Computed values

* triclinic C₁₄H₁₄Mn₂N₂O₁₆P₂ in P-1: r²SCAN+rVV10 nearest-neighbour bond length d(Mn–O) 2.12 Å
* BaSrZn4 in Immm: r²SCAN volume-normalised absorption cross-section of a small spherical particle in water over 400–700 nm 40 μm²/μm³, volume-normalised absorption cross-section of a small spherical particle in water over 700–1350 nm 5.5 μm²/μm³